First-principles data

When the (100) surface of TiCoSi in Pnma (12.1 Å film) is calculated with PBEsol, the surface energy γ is 2.95 J/m².
We ran PBEsol on the (001) facet of CoNi2Si6 (cobalt nickel silicide) in Immm (17.0-Å-thick slab) and found that its DOS near EF (about ±0.2 eV) is 0.166 states/eV per atom.
When the (11-20) surface of FeCoPt in P3m1 (5.3 Å film) is calculated with EAM (force field), the surface energy γ is 2.54 J/m².
We ran HSE06 on MgSiP2(010) in Pna2_1 (4.0-Å-thick slab) and found that its EA is 4.02 eV.